Computed values

Crystal & Space group & Case & Method & Remark & Result & measured \\
\hline
O$_{2}$Sn & P3$_{1}$21 & - & r2SCAN+D3(BJ) & doubtful: it includes the strain energy of another functional's geometry & heat of formation -1.52 eV per atom & O2Sn (tetragonal, P42/mnm): formation enthalpy = -577.63 kJ/mol (298 K) \\
ordered Ge$_{1.5}$Si$_{1.5}$N$_{4}$ & Cc & biaxially strained by +1.2% in the (001) plane & PBE & - & cell volume per atom 11.9 Å3/atom & - \\